Relaxed structures from a DFT study of O on N's site at the coherent twin boundary through the cations on (111) in ZrN (Fm-3m)

They can include metastable forms and reference structures, such as a clean host or a free molecule. Learned potentials proposed many of the starting structures, and made any amorphous part.

A guest at one site (N125OZr126), relaxed in r2SCAN:
252
Lattice="9.7285 0 0 -4.8643 8.4252 0 0 0 37.2119" pbc="T T T"
Zr 4.864 0.926 1.26
Zr 1.676 0.968 1.322
Zr 8.052 0.968 1.322
Zr 0 3.745 1.274
Zr 3.234 3.75 1.26
Zr 6.495 3.75 1.26
Zr 4.864 6.49 1.322
Zr -1.621 6.552 1.274
Zr 1.621 6.552 1.274
N 0 1.865 2.57
N 3.249 1.876 2.59
N 6.48 1.876 2.59
N -1.623 4.68 2.591
N 1.623 4.68 2.591
N 4.864 4.674 2.59
N -3.249 7.493 2.57
N 0 7.491 2.591
N 3.249 7.493 2.57
Zr 0 0 3.901
Zr -1.608 2.805 3.909
Zr 1.608 2.805 3.909
Zr 4.864 2.808 3.886
Zr -3.239 5.63 3.909
Zr 0 5.617 3.9
Zr 3.239 5.63 3.909
Zr -1.631 8.416 3.909
Zr 1.631 8.416 3.909
N 1.625 0.938 5.262
N 4.864 0.942 5.255
N 8.103 0.938 5.262
N 3.248 3.742 5.255
N 6.481 3.742 5.255
N 0 3.755 5.265
N -1.613 6.548 5.265
N 1.613 6.548 5.265
N 4.864 6.548 5.262
Zr 0 1.869 6.564
Zr 3.242 1.872 6.573
Zr 6.487 1.872 6.573
Zr -1.622 4.68 6.568
Zr 1.622 4.68 6.568
Zr 4.864 4.682 6.573
Zr -3.245 7.49 6.564
Zr 0 7.49 6.568
Zr 3.245 7.49 6.564
N 0 0 7.849
N 3.241 -0.001 7.845
N 6.487 -0.001 7.845
N -1.62 2.807 7.845
N 1.62 2.807 7.845
N 4.864 2.808 7.846
N -3.243 5.618 7.845
N 0 5.617 7.844
N 3.243 5.618 7.845
Zr 1.621 0.936 9.248
Zr 4.864 0.936 9.247
Zr 8.107 0.936 9.248
Zr 0 3.745 9.247
Zr 3.242 3.745 9.247
Zr 6.486 3.745 9.247
Zr -1.621 6.552 9.247
Zr 1.621 6.552 9.247
Zr 4.864 6.553 9.248
N 3.242 0.001 10.649
N 6.486 0.001 10.649
N -1.622 2.808 10.649
N 1.622 2.808 10.649
N 4.864 2.808 10.65
N -3.244 5.617 10.649
N 0 5.617 10.649
N 3.244 5.617 10.649
N 0 0 10.65
Zr 0 1.872 11.93
Zr 3.243 1.872 11.93
Zr 6.486 1.872 11.93
Zr -1.622 4.68 11.929
Zr 1.622 4.68 11.929
Zr 4.864 4.68 11.93
Zr -3.243 7.489 11.93
Zr 0 7.489 11.929
Zr 3.243 7.489 11.93
N 1.621 0.936 13.237
N 4.864 0.936 13.238
N 8.107 0.936 13.237
N 0 3.745 13.237
N 3.243 3.744 13.238
N 6.485 3.744 13.238
N -1.621 6.552 13.237
N 1.621 6.552 13.237
N 4.864 6.553 13.237
Zr 0 0 14.589
Zr 3.242 0 14.588
Zr 6.486 0 14.588
Zr -1.621 2.808 14.588
Zr 1.621 2.808 14.588
Zr 4.864 2.808 14.588
Zr -3.243 5.617 14.588
Zr 0 5.617 14.588
Zr 3.243 5.617 14.588
N 0 1.872 15.91
N 3.244 1.873 15.909
N 6.485 1.873 15.909
N -1.621 4.681 15.909
N 1.621 4.681 15.909
N 4.864 4.68 15.909
N -3.243 7.489 15.91
N 0 7.489 15.909
N 3.243 7.489 15.91
Zr 1.622 0.936 17.221
Zr 4.864 0.936 17.222
Zr 8.107 0.936 17.221
Zr 0 3.744 17.222
Zr 3.242 3.745 17.222
Zr 6.486 3.745 17.222
Zr -1.622 6.553 17.222
Zr 1.622 6.553 17.222
Zr 4.864 6.552 17.221
N 0 0 18.55
N 3.242 0 18.55
N 6.486 0 18.55
N -1.621 2.808 18.55
N 1.621 2.808 18.55
N 4.864 2.808 18.55
N -3.243 5.617 18.55
N 3.243 5.617 18.55
N 0 5.617 18.55
Zr 0 1.873 19.879
Zr 3.243 1.872 19.878
Zr 6.486 1.872 19.878
Zr -1.622 4.68 19.878
Zr 1.622 4.68 19.878
Zr 4.864 4.681 19.878
Zr -3.242 7.489 19.879
Zr 0 7.489 19.878
Zr 3.242 7.489 19.879
N 1.622 0.936 21.19
N 4.864 0.936 21.191
N 8.107 0.936 21.19
N 0 3.745 21.191
N 3.243 3.745 21.191
N 6.486 3.745 21.191
N -1.621 6.552 21.191
N 1.621 6.552 21.191
N 4.864 6.553 21.19
Zr 0 0 22.511
Zr 3.242 0 22.512
Zr 6.486 0 22.512
Zr -1.621 2.808 22.512
Zr 1.621 2.808 22.512
Zr 4.864 2.808 22.512
Zr -3.243 5.617 22.512
Zr 0 5.617 22.512
Zr 3.243 5.617 22.512
N 0 1.872 23.863
N 3.244 1.873 23.863
N 6.485 1.873 23.863
N -1.621 4.681 23.862
N 1.621 4.681 23.862
N 4.864 4.68 23.863
N -3.243 7.489 23.863
N 0 7.489 23.862
N 3.243 7.489 23.863
Zr 1.621 0.936 25.17
Zr 4.864 0.936 25.171
Zr 8.107 0.936 25.17
Zr 0 3.745 25.17
Zr 3.243 3.745 25.171
Zr 6.486 3.745 25.171
Zr -1.621 6.553 25.17
Zr 1.621 6.553 25.17
Zr 4.864 6.553 25.17
N 0 0 26.45
N 0 5.617 26.45
N 3.242 -0.001 26.451
N 6.486 -0.001 26.451
N -1.621 2.808 26.451
N 1.621 2.808 26.451
N 4.864 2.808 26.451
N -3.243 5.618 26.451
N 3.243 5.618 26.451
Zr 0 1.872 27.852
Zr 3.244 1.873 27.853
Zr 6.485 1.873 27.853
Zr -1.622 4.68 27.853
Zr 1.622 4.68 27.853
Zr 4.864 4.68 27.853
Zr -3.243 7.489 27.852
Zr 0 7.49 27.853
Zr 3.243 7.489 27.852
N 0 0 29.25
N 3.241 0.001 29.255
N 6.487 0.001 29.255
N -1.621 2.807 29.255
N 1.621 2.807 29.255
N 4.864 2.808 29.256
N -3.244 5.618 29.255
N 0 5.617 29.254
N 3.244 5.618 29.255
Zr 1.619 0.935 30.536
Zr 4.864 0.935 30.532
Zr 8.11 0.935 30.536
Zr 0 3.744 30.527
Zr 3.242 3.745 30.532
Zr 6.486 3.745 30.532
Zr -1.622 6.553 30.527
Zr 1.622 6.553 30.527
Zr 4.864 6.556 30.536
N 0 1.877 31.838
N 3.252 1.877 31.835
N 6.477 1.877 31.835
N -1.617 4.683 31.845
N 1.617 4.683 31.845
N 4.864 4.67 31.835
N -3.239 7.487 31.838
N 0 7.484 31.845
N 3.239 7.487 31.838
Zr 0 0 33.199
Zr 3.233 0.009 33.191
Zr 6.495 0.009 33.191
Zr 1.625 2.795 33.191
Zr 4.864 2.808 33.2
Zr 8.104 2.795 33.191
Zr 0 5.617 33.214
Zr 3.256 5.62 33.191
Zr 6.473 5.62 33.191
N 1.615 0.933 34.53
N 4.864 0.934 34.509
N 8.113 0.933 34.53
N 3.241 3.746 34.509
N 6.487 3.746 34.509
N 0 3.751 34.51
N -1.616 6.55 34.51
N 1.616 6.55 34.51
N 4.864 6.56 34.53
Zr 0 1.936 35.778
Zr 3.244 1.873 35.826
Zr 6.485 1.873 35.826
Zr -1.63 4.675 35.84
Zr 1.63 4.675 35.84
Zr 4.864 4.68 35.826
Zr -3.188 7.457 35.778
Zr 0 7.499 35.84
Zr 3.188 7.457 35.778
O 0 0 37.156
N 3.218 0 37.156
N 6.511 0 37.156
N -1.609 2.787 37.156
N 1.609 2.787 37.156
N 4.864 2.808 37.157
N -3.255 5.639 37.156
N 0 5.617 37.155
N 3.255 5.639 37.156
